Computed values

formula	symmetry	system	method	remark	result
PSG with a 1:8 P:Si atomic ratio (modeled as Si32P4O74)	-	reaction P=O + HF → P(F)-OH of one molecule with one P=O bond, at one 1.45 Å bond picked as typical, with the attacked P bonded to O at 1.45, O at 1.57, O at 1.57 and O at 1.58 Å, and the double bond's O to 1 P, at the transition state	r2SCAN+rVV10	the glass is a bond-switching model	imag. freq. (rest of host fixed) 404 cm-1; distance from the attacked P to the double bond's O 1.54 Å; distance between the attacked P and the F of the molecule 2.14 Å; distance between the F of the molecule and the transferred H 1.42 Å; distance from the double bond's O to the transferred H 1.05 Å
bare TiN(100)	-	C atom (in C2H6N; bonded to 3 H and N; one of 2 alike) of the adsorbed product of the step HfCp(NMe2)3 → Hf(C5H5)(NMe2)2* + NMe2*, coverage 0.86 per nm²	r2SCAN ΔSCF on r2SCAN+rVV10 geometries	not checked against measurements; the program warned about the relaxation's electronic state; the product may have lower forms	initial-state part of the C 1s shift (relative to C bonded to 3 H and N in gaseous HfCp(NMe2)3, after adding the adsorbate-free surface's work function) -0.01 eV
CH3CH/θ-CuAl2(001) (Al-terminated)	-	-	RPBE//rev-vdW-DF2	the same calculation in rev-vdW-DF2 missed its lab check	E_f (vs. CH4(g), H2(g)) 1.60 eV
gaseous RuH2F2⁺	-	quartet, rearranged, cation of: difluorodihydridoruthenium	ωB97X-D3(BJ)	-	shortest ruthenium–hydrogen distance 1.547 Å; shortest ruthenium–fluorine distance 1.781 Å
alpha-quartz silicon dioxide	-	substitutional sulfur impurity at the oxygen site, charge +1, spin 1/2, about C1 symmetry, nucleus: O with 2 Si at 1.62 Å, 2.93 Å from the atom with the most spin	DD-PBE0 on HSE06 geometries	-	isotropic ¹⁷O HFCC -9.30 MHz; anisotropic ¹⁷O hyperfine coupling constant b (A∥ = a + 2b) -2.96 MHz; ¹⁷O quadrupole coupling constant -5.40 MHz; N↑ − N↓ in the atom's Voronoi cell 0.018 electrons
the gas-phase ion-pair formation e⁻ + TaCl5(py) → TaCl5⁻ + pyridine⁺ + e⁻	-	py: pyridine	B2GP-PLYP-D3(BJ)//ωB97X-D3(BJ)	not checked against measurements	thermodynamic energy threshold E_thr at 0 K 8.08 eV
rhodium monosilicide (RhSi)	Pnma, orthorhombic	substitutional Rh on the Si sublattice paired with a single Si vacancy	RPBE + transition-state theory with r2SCAN vibrations	the same calculation in r2SCAN missed its lab check on diffusion in compounds; a lower path may exist	log10 of the defect diffusion coefficient along the b axis in cm²/s at 300 °C -10.1
the aqueous oxidation of the Si-H bond of Si(SiH3)(PH2)(OH)-H (a cluster model of silicon with phosphorus) by H2O2	-	3 further explicit waters, etchant at 1 mol/L, an alternative to the lowest path found, multistep oxidation	ωB97M-V/C-PCM//B3LYP-D4	this method missed its lab check; probably too high, as this functional overestimates saddles with a long O-O bond	Gibbs free energy barrier at 25 °C (largest rise from the reactants or any preceding minimum) 128.2 kJ mol⁻¹
4H-SiC (space group P6₃mc) with 1.56% of the Si atoms replaced by B (7.6×10²⁰ cm⁻³)	-	periodic array of neutral dopants, site beside 4 C (hexagonal), at the undoped r2SCAN lattice, site symmetry 3m, no spin-orbit coupling	LAK on r2SCAN geometries	not checked against measurements; another form is close in energy, and other methods may prefer it	number of free holes per dopant atom 1
adsorbate-free β-Si3N4(0001) surface	-	band of the N-C stretch of CH3 bonded to N (mixed with the C-C stretch of CH3 bonded to C; skeletal bend at Si bonded to four N; the lower in wavenumber of 2 such; one mode per cell) at the reacting site after the step Hf(NEtMe)4 → Hf(NEtMe)3* + NEtMe*, 1.5 nm² cell	rev-vdW-DF2	such values missed their lab check in r2SCAN+rVV10; the product may have lower forms	harmonic frequency 968 cm-1
otherwise H-terminated Si(001)-(2×1)	-	reaction SiH2Br2(g) → SiH2Br* + Br* (dissociative adsorption) at the two atoms of one dimer (bare Si and bare Si), 2.36 nm² cell	transition-state theory on RPBE//r2SCAN+rVV10	r2SCAN+rVV10 missed its lab check on barriers	log10 of the pseudo-first-order rate constant (s⁻¹) for reaction of a free site with the gas at 1 Torr and 400 °C -0.4; log10 of the pseudo-first-order rate constant (s⁻¹) for reaction of a free site with the gas at 1 Torr and 600 °C -0.1; log10 of the pseudo-first-order rate constant (s⁻¹) for reaction of a free site with the gas at 1 Torr and 800 °C 0.2; log10 of the pseudo-first-order rate constant (s⁻¹) for reaction of a free site with the gas at 1 Torr and 1000 °C 0.4
clean Ru(0001) single-crystal surface	-	ordered monolayer of the thiol C8H18S (R-SH → RS* + ½ H2, R = octyl)	optB88-vdW on rev-vdW-DF2 geometries	not checked against measurements; a small difference, which magnifies errors	ΔE_rxn per additional molecule for a coverage change from 3.97 to 4.54 nm⁻² (exothermic if negative) -3.1 eV; ΔE_rxn per additional molecule for a coverage change from 4.54 to 5.29 nm⁻² (exothermic if negative) -2.3 eV